compound; system; method; remark; mean initial-state O 1s binding-energy shift (relative to the same atoms without the defect) [eV]
amorphous Ga-Zn-O with Ga:Zn = 1:1; "12 non-hydroxyl O atoms (those within 4 Å of the defect) at interstitial H (charge +1; as a hydroxyl; nearest metals Ga at 2.4 Å, Zn at 2.5 Å, Ga at 2.6 Å, Zn at 3.1 Å and Zn at 3.1 Å)"; r2SCAN; "not checked against measurements; a learned potential made the glass; includes a lasting rearrangement of the glass; without the cell's charged background, about 0.2 eV higher per unit of positive charge"; 0.10